Simulation summary

monoclinic Zr2I3Cl (P21/m) | r²SCAN+rVV10 | atomic volume: 29.9 Å^3/atom
triclinic MnCs4S4 (P-1) | r²SCAN | ΔE_f: -1.19 eV atom⁻¹
Hf2CuZn (Fm-3m) | r²SCAN | calculated bandgap: 0.00 eV
monoclinic Sb2O3 (C2/m) | r²SCAN+rVV10 | ΔE_f: -1.41 eV atom⁻¹ [observed: Sb2O3 (phase not stated): formation enthalpy = -164.9 kcal/mol (298 K)]
orthorhombic AlZn3CsSe5 (P2221) | r²SCAN+rVV10 | net magnetic moment μ: 0.00 μ_B/atom
monoclinic HfCaLi2O4 (P2/c) | r²SCAN | net magnetic moment μ: 0.00 μ_B/atom
hexagonal V3TiHf2 (P63/mmc) | GGA-PBE | D_calc: 9.14 g/cc | energy above the lowest-energy combination of other phases: 73 meV atom⁻¹ | E_coh: 5.64 eV atom⁻¹ | D(E_F): 2.04 per eV per atom
MnCr2Se4 (Fd-3m), double counting: following, kelvin: 600 | PBEsol+DMFT at 600 K, paramagnetic | E_g (DMFT, paramagnetic): 0.9 eV | largest long-lived local moment along one axis in paramagnetic DMFT: 4.7 μ_B | largest instantaneous local magnetic moment along one axis from DMFT: 4.76 μ_B